Computed values

We ran r2SCAN on one added water molecule (whole or as two hydroxyls) in amorphous In-Ga-Zn oxide (In:Ga:Zn = 1:3:2) (at a site beside a void where it rests at charge 0 as two hydroxyls, with O bonded to Zn at 2.09 Å, In at 2.27 Å, In at 2.31 Å, and O bonded to Ga at 2.00 Å, Ga at 2.05 Å, Fermi level at the conduction band minimum, against water vapour) (remark: a learned potential made the glass; not checked against measurements, and a related check on crystals missed; without dispersion; one site in one model) and found that its E_f (q = 0) is -0.89 eV. We ran HISS on interstitial fluorine in amorphous indium gallium oxide (In:Ga = 3:1) (fluoride site at q = -1, F–In bond lengths 2.25, 2.36 and 2.37 Å, EF at the CBM, referenced to ½F2) (remark: a learned potential made the glass; not checked against measurements; one site in one model) and found that its E_f (q = -1) is -3.43 eV. When F_O in low-density a-InGaZnO4 (5.53 g/cm³) (averaged across sites, EF at the CBM, relative to half the F2 and half the O2 energies) is calculated with DD-PBE0 (remark: a learned potential made the glass; not checked against measurements), the E_f (q = +1) is -0.44 eV. We ran HSE06 (relaxed in HSE06) on (N2)_i in amorphous In–Ga–Zn–O (In:Ga:Zn = 2:3:1) (void-adjacent site where it sits as molecular N2 in charge state 0, neither N bonded to a metal, EF at the CBM, relative to N2 gas) (remark: a learned potential made the glass; not checked against measurements; without dispersion; one site in one model) and found that its E_f (q = 0) is 0.21 eV. We ran optB88-vdW//rev-vdW-DF2 on CH3CCH3(ads) on Al3Ti(110) with Al termination (remark: the same calculation in rev-vdW-DF2 missed its lab check) and found that its ΔE_form (ref. CH4(g) and H2(g)) is 2.26 eV. When N adatom on Ru(0001) precovered with 5.9 N atoms per nm² (supercell area of 1.02 nm²) is calculated with RPBE//rev-vdW-DF2 (remark: the same calculation in rev-vdW-DF2 missed its lab check on clean surfaces), the ΔE_form (ref. NH3(g) and H2(g)) is 1.10 eV and the adsorption energy relative to that on the clean surface (positive = destabilized) is 1.04 eV. When SiHF2 adsorbed on the Ni/Si-terminated NiSi(111) surface is calculated with optB88-vdW//rev-vdW-DF2 (remark: the same calculation in rev-vdW-DF2 missed its lab check), the formation energy E_f with respect to gaseous HF, SiH4 and H2 is -3.42 eV. When CH3C(O)2CHC(CH3)O adsorbed on the Rh(211) surface is calculated with r2SCAN+rVV10//rev-vdW-DF2 (remark: the same calculation in rev-vdW-DF2 missed its lab check; the slab's lower magnetic state isn't used), the formation energy E_f with respect to gaseous CH4, H2O and H2 is 4.67 eV. We ran optB88-vdW//rev-vdW-DF2 on Cu(hfac) adsorbed on Cu(111) (hfac: hexafluoroacetylacetonate) (remark: the same calculation in rev-vdW-DF2 missed its lab check) and found that its energy of formation from Cu(s), H2O(g), CH4(g), HF(g) and H2(g) is 9.12 eV. When a silicon vacancy close to the Si(001)/Si4O5N2 interface (in Si, d = 8.9 Å from interface 2, site CN = 4 (Si), EF − EV(Si) = 0, referenced to Si) is calculated with r2SCAN (remark: one site in one model; a nearby site is lower; a lower state of another sort isn't counted; a broken-symmetry spin state; not checked against measurements), the E_f (q = 0) is 4.01 eV. When SiCl adspecies on the Si-terminated (011) surface of IrSi (cell axes b < a < c) is calculated with optB88-vdW//rev-vdW-DF2 (remark: the same calculation in rev-vdW-DF2 missed its lab check), the formation energy E_f with respect to gaseous SiH4, HCl and H2 is -1.80 eV. When SiH2I/CoSi2(111) (Si-terminated, Si precoverage 16.1 nm⁻²) (supercell area of 1.12 nm²) is calculated with RPBE//rev-vdW-DF2 (remark: the same calculation in rev-vdW-DF2 missed its lab check on clean surfaces), the formation energy E_f with respect to gaseous SiH4, HI and H2 is -0.90 eV and the adsorption energy relative to that on the clean surface (positive = destabilized) is 0.18 eV. We ran rev-vdW-DF2 on Zr(CH3NCH2)(N(CH3)2)2Cp adsorbed on Si-terminated ZrSi2(021) (axes c < a < b) (remark: this method missed its lab check) and found that its reaction energy to form it from solid zirconium and gaseous CH4, NH3 and H2 is 7.19 eV. We ran DD-PBE0 on self-trapped holes (a peroxide at charge +2) in amorphous In-Ga oxide (In:Ga = 2:1) (on atoms within a few Å of an O site at the top of the valence band, originally bonded to Ga at 1.94 Å, In at 2.14 Å, In at 2.14 Å, Fermi level at the conduction band minimum, against the perfect film) (remark: a learned potential made the glass; not checked against measurements, and a related check on crystals missed; one site in one model) and found that its E_f (q = +2) is 3.15 eV. We ran rev-vdW-DF2 on atomic N on F-precovered Mo(110) (10.7 F/nm²) (supercell area of 1.12 nm²) (remark: this method missed its lab check on clean surfaces; the layer rearranges into a higher form than its reference, and a lower one may exist; the layer has a lower arrangement that the search missed) and found that its ΔE_form (ref. NH3(g) and H2(g)) is -0.67 eV and its adsorption energy relative to that on the clean surface (positive = destabilized) is 0.28 eV. When O at an interstitial site in amorphous In-Ga-Zn oxide (In:Ga:Zn = 5:1:3 at. ratio) (at a site where it rests at charge 0 as a peroxide ion, with O bonded to In at 2.17 Å, In at 2.21 Å, and O bonded to Zn at 2.00 Å, Zn at 2.07 Å, Zn at 2.19 Å, Fermi level at the conduction band minimum, against ½O2) is calculated with r2SCAN (remark: a learned potential made the glass; not checked against measurements, and a related check on crystals missed; one site in one model), the E_f (q = 0) is 0.57 eV and the E_f (q = -2) is -1.00 eV. We ran rev-vdW-DF2 on CH3C(O)O adsorbed on Ir(111) (remark: this method missed its lab check) and found that its formation energy E_f with respect to gaseous CH4, H2O and H2 is 1.37 eV. When the neutral C vacancy in HfC in Fm-3m is calculated with r2SCAN (remark: not checked against measurements), the E_f (diamond reference) is 1.44 eV. When Ti(CH2)Cl3 adsorbed on the N/Ti-terminated TiN(100) surface is calculated with r2SCAN+rVV10//rev-vdW-DF2 (remark: the same calculation in rev-vdW-DF2 missed its lab check), the reaction energy to form it from solid titanium and gaseous CH4, HCl and H2 is -6.30 eV. When CH3CH(O)CHN(CH2)CH2 adsorbed on Si-terminated NiSi2(111) is calculated with r2SCAN+rVV10//rev-vdW-DF2 (remark: the same calculation in rev-vdW-DF2 missed its lab check), the formation energy referenced to gas-phase CH4, NH3, H2O and H2 is 4.33 eV. When atomic B adsorbed on Al-terminated θ-CuAl2(001) is calculated with rev-vdW-DF2 (remark: this method missed its lab check), the ΔE_form (ref. BH3(g) and H2(g)) is -0.37 eV. We ran optB88-vdW//rev-vdW-DF2 on CoH(PF3)3 adsorbed on Co(0001) (remark: the same calculation in rev-vdW-DF2 missed its lab check; some starts fell apart, so it may be short-lived) and found that its reaction energy to form it from solid cobalt and gaseous HF, PH3 and H2 is -8.05 eV. We ran HSE06 on V_OH defect (one H inside an O vacancy) in a-In-Ga-Zn-O with In:Ga:Zn = 10:1:1 (mean over 5 sites with 4 In around the site, Fermi level at the conduction band minimum, against ½O2 and ½H2) (remark: a learned potential made the glass; not checked against measurements; some of its traps are shallow in r2SCAN, and may ionise in a larger cell) and found that its E_f (q = -1) is 4.70 eV. When adsorbed C2H5 on β-phase Mo2N(001) with a mixed Mo–N termination is calculated with r2SCAN+rVV10//rev-vdW-DF2 (remark: the same calculation in rev-vdW-DF2 missed its lab check), the ΔE_form (ref. CH4(g) and H2(g)) is 0.73 eV.